DFT results

* diamond cubic Si (Fd-3m), Mg on Si's site, charge -1, spin 1/2, about C3v symmetry, nucleus: Si with 4 Si at 2.35 to 2.36 Å, 5.77 Å from the atom with the most spin, mean of 3 alike: DD-PBE0 on HSE06 geometries (remark: the isotropic part lacks core polarization) ²⁹Si Fermi contact term -8.47 MHz, b(²⁹Si) (A∥ = a + 2b) -2.09 MHz
* quartz (silicon(IV) oxide) (P3221), F_O-P_Si, charge -1, spin 1/2, about C1 symmetry, nucleus: Si with 3 O at 1.67 to 1.71 Å, 1 F at 1.69 Å and 1 P at 2.47 Å, 2.47 Å from the atom with the most spin: DD-PBE0 on HSE06 geometries (remark: this charge is never the stable one; the isotropic part lacks core polarization) ²⁹Si Fermi contact term -532 MHz, b(²⁹Si) (A∥ = a + 2b) -26.7 MHz
* sinoite (disilicon dinitride oxide), Fe_Si, charge -2, spin 2, about C1 symmetry, nucleus: Si with 1 O at 1.56 Å and 3 N at 1.74 to 1.75 Å, 3.13 Å from the atom with the most spin: PBEsol on HSE06 geometries (remark: the isotropic part lacks core polarization) ²⁹Si Fermi contact term -7.55 MHz, b(²⁹Si) (A∥ = a + 2b) -0.61 MHz
* β-Si3N4 (P63/m), S on N's site, charge -2, spin 1/2, on the N site with 3 Si at a mean 1.74 Å, about C1 symmetry, nucleus: Si with 4 N at 1.69 to 1.75 Å, 5.46 Å from the atom with the most spin: DD-PBE0 on HSE06 geometries (remark: this charge is never the stable one; the isotropic part lacks core polarization) ²⁹Si Fermi contact term -18.1 MHz, b(²⁹Si) (A∥ = a + 2b) -1.04 MHz
* 3C-carborundum, C_i, 3C polytype, charge 0, spin 1, about D2d symmetry, nucleus: Si with 4 C at 1.88 to 1.90 Å, 3.46 Å from the atom with the most spin, mean of 8 alike: DD-PBE0 on HSE06 geometries (remark: the isotropic part lacks core polarization) ²⁹Si Fermi contact term -1.58 MHz, b(²⁹Si) (A∥ = a + 2b) -0.31 MHz
* zincblende SiGe (F-43m), Si_i, an ordered alloy, charge +1, spin 1/2, about C1 symmetry, nucleus: Si with 4 Ge at 2.39 to 2.41 Å, 3.29 Å from the atom with the most spin: PBEsol on HSE06 geometries (remark: this charge is never the stable one; sensitive to the k-mesh; the isotropic part lacks core polarization) ²⁹Si Fermi contact term -12.3 MHz, b(²⁹Si) (A∥ = a + 2b) 0.38 MHz